Simulation summary

Calculations on MoOBr4(a) → MoOBr3(a) + Br(a) on the Si-terminated (112) face of the tetragonal polymorph of MoSi2 with harmonic transition-state theory on rev-vdW-DF2 (remark: this method missed its lab check on barriers; further bonds break past the saddle) yield a log10 of the backward rate constant in s⁻¹ (300 °C, per site at unit coverages) of -1.1 and a log10 of the reaction probability per collision from the gas (300 °C) of 0.0.
Calculations on AlH(N(CH3)3)* dissociation to Al(N(CH3)3)* and H* on the Rh(111) surface with harmonic transition-state theory on r²SCAN+rVV10//rev-vdW-DF2 (remark: the same calculation in rev-vdW-DF2 missed its lab check on barriers; the slab's lower magnetic state isn't used) yield a log10 of the backward rate constant in s⁻¹ (300 °C, per site at unit coverages) of 12.6.
Calculations on CCHC* → CHC* + C* on the Si/Ti-terminated C54-TiSi2(131) surface (a < b < c) with harmonic transition-state theory on rev-vdW-DF2 (remark: this method missed its lab check on barriers; the surface itself rearranges; the barrier may be too low, as DFT didn't follow the whole path) yield a log10 of the backward rate constant in s⁻¹ (300 °C, per site at unit coverages) of 5.3.
With harmonic transition-state theory on optB88-vdW//rev-vdW-DF2, we obtain for SiHBr3* → SiBr3* + H* on Mo(321) (remark: the same calculation in rev-vdW-DF2 missed its lab check on barriers; it probably has a faster way to split; only an estimate, as no saddle converged; a reactant or product has no intact minimum) a log10 of the backward rate constant in s⁻¹ (300 °C, per site at unit coverages) of -2.9.
With harmonic transition-state theory on rev-vdW-DF2, we obtain for the reaction COH* → CO* + H* on Si-terminated tetragonal WSi2(112) (remark: this method missed its lab check on barriers; a lower minimum than the products' lies just after the saddle) a log10 of the backward rate constant in s⁻¹ (300 °C, per site at unit coverages) of 1.9.
With harmonic transition-state theory on rev-vdW-DF2, we obtain for the reaction SiCl2I* → SiCl2* + I* on Ni-terminated δ-Ni2Si(100) (axes b < a < c) (remark: this method missed its lab check on barriers) a log10 of the backward rate constant in s⁻¹ (300 °C, per site at unit coverages) of 7.1.
With harmonic transition-state theory on RPBE//rev-vdW-DF2, we obtain for the reaction CH3CH2CH3* → CH3CH2CH2* + H* on Ru(10-11) a log10 of the backward rate constant in s⁻¹ (300 °C, per site at unit coverages) of 5.6 and a log10 of the reaction probability per collision from the gas (300 °C) of -11.4.
Calculations on the reaction MoO2(NH)Br* + H* → MoO2(NH)* + HBr* on Mo/N-terminated β-Mo2N(001) with harmonic transition-state theory on rev-vdW-DF2 (remark: this method missed its lab check on barriers; only an estimate, as no saddle converged) yield a log10 of the backward rate constant in s⁻¹ (300 °C, per site at unit coverages) of 7.1.
With harmonic transition-state theory on r²SCAN+rVV10//rev-vdW-DF2, we obtain for the reaction AlH2* + CuCl* → AlH2Cl* + Cu* on Cu(111) (remark: the same calculation in rev-vdW-DF2 missed its lab check on barriers; the saddle is only one stage's, and another may be higher; DFT didn't follow the whole path) a log10 of the backward rate constant in s⁻¹ (300 °C, per site at unit coverages) of 10.3.
With harmonic transition-state theory on RPBE//rev-vdW-DF2, we obtain for the reaction Ti(CH3)F3* + H* → TiF3* + CH4* on Al-terminated γ-TiAl(110) (remark: may include the slab's own magnetism; a much lower path may exist) a log10 of the backward rate constant in s⁻¹ (300 °C, per site at unit coverages) of 1.7.
Calculations on the surface reaction NH3* + I* → NH2* + HI* on the Al-terminated (001) surface of θ-CuAl2 with harmonic transition-state theory on optB88-vdW//rev-vdW-DF2 (remark: the same calculation in rev-vdW-DF2 missed its lab check on barriers; the barrier may be too low, as DFT didn't follow the whole path) yield a log10 of the backward rate constant in s⁻¹ (300 °C, per site at unit coverages) of 8.7.
Calculations on Al(CH3)2Cl2(ads) → Al(CH3)2Cl(ads) + Cl(ads) on CoAl(110) with mixed Al/Co termination with harmonic transition-state theory on optB88-vdW//rev-vdW-DF2 (remark: the same calculation in rev-vdW-DF2 missed its lab check on barriers) yield a log10 of the backward rate constant in s⁻¹ (300 °C, per site at unit coverages) of 11.8.
Calculations on the reaction SiH3SiH2SiH2* → SiH3SiH2* + SiH2* on Ru/Si-terminated CsCl-type RuSi(110) with harmonic transition-state theory on optB88-vdW//rev-vdW-DF2 (remark: the same calculation in rev-vdW-DF2 missed its lab check on barriers; a bond is so stretched that an adsorbate may be little more than its pieces; the barrier may be too low, as DFT didn't follow the whole path) yield a log10 of the backward rate constant in s⁻¹ (300 °C, per site at unit coverages) of 7.0.
With harmonic transition-state theory on rev-vdW-DF2, we obtain for the elementary step Co(CO)2(NO)* + * → Co(CO)(NO)* + CO* on Si-terminated CoSi2(111) (remark: this method missed its lab check on barriers; no saddle, as the path falls straight to the products; a reactant or product has no intact minimum) a log10 of the backward rate constant in s⁻¹ (300 °C, per site at unit coverages) of 5.4.
Calculations on CH3CH2CH2CH3* → CH3CH2CH2CH2* + H* on the Si-terminated NbSi2(10-12) surface with harmonic transition-state theory on RPBE//rev-vdW-DF2 (remark: the surface itself rearranges) yield a log10 of the backward rate constant in s⁻¹ (300 °C, per site at unit coverages) of 0.1 and a log10 of the reaction probability per collision from the gas (300 °C) of -17.4.
Calculations on the elementary step SiH2N(C(CH3)(NCH3))(CH3)* → SiHN(C(CH3)(NCH3))(CH3)* + H* on NiSi(111) with mixed Ni/Si termination with harmonic transition-state theory on r²SCAN+rVV10//rev-vdW-DF2 (remark: the same calculation in rev-vdW-DF2 missed its lab check on barriers; the surface itself rearranges; the barrier may be too low, as DFT didn't follow the whole path) yield a log10 of the backward rate constant in s⁻¹ (300 °C, per site at unit coverages) of 4.3.
With harmonic transition-state theory on r²SCAN+rVV10//rev-vdW-DF2, we obtain for the reaction Ti(N(CH3)2)2* → Ti(CH3NCH2)(N(CH3)2)* + H* on Al-terminated Al3Ti(110) (remark: the same calculation in rev-vdW-DF2 missed its lab check on barriers; may include the slab's own magnetism; the program warned about an electronic state; the barrier may be too low, as DFT didn't follow the whole path) a log10 of the backward rate constant in s⁻¹ (300 °C, per site at unit coverages) of 9.1.
Calculations on the reaction Al(C2H5)2* + IrF6* → Al(C2H5)2F* + IrF5* on Al/Ir-terminated IrAl(110) with harmonic transition-state theory on r²SCAN+rVV10//rev-vdW-DF2 (remark: the same calculation in rev-vdW-DF2 missed its lab check on barriers) yield a log10 of the backward rate constant in s⁻¹ (300 °C, per site at unit coverages) of -13.4.